DFT results

Compound & Symmetry & Case & Method & Remark & Result \\
\hline
LaPd & No. 194 & - & rev-vdW-DF2 & - & volume 27 Å³ per atom \\
Sr3Sc2O6 & No. 139 & - & HSE & - & volume 15 Å³ per atom \\
PbS2O8 & No. 12 & - & LDA & doubtful: it relaxed to a cell whose proportions differ from the given one's by over 8% & directional harmonic mean hole mass ⟨1/m_h*⟩⁻¹ 2.826 m₀ \\
Ta4CrFe3 & No. 139 & I4/mmm ordering, 50% unlike pairs & MACE-MPA-0 (machine-learned potential) & - & volume 14 Å³ per atom \\